| formula | symmetry | system | functional | result |
|---|---|---|---|---|
| SrRuO3 | Cmcm | at 10 GPa | GGA-PBEsol | distance from O to its farthest first-shell neighbor 2.009 Å; volume change -5.170 % |
| LiNbO3-type MnSnO<sub>3</sub> | - | - | GGA-PBEsol | net spin moment 0.00 Bohr magnetons per atom |